Calculated properties

| Compound | Space group | System | Theory | Remark | Self-trapping energy EST [eV] |
|---|---|---|---|---|---|
| monoclinic TbHo3S6 | P2_1/m | hole trapped by its own lattice distortion | DFT-r2SCAN | no self-trapped carrier was found | 0.00 |
| příbramite (CuSbSe2) | Pnma | self-trapped electron | r2SCAN+rVV10 | no self-trapped carrier was found | 0.00 |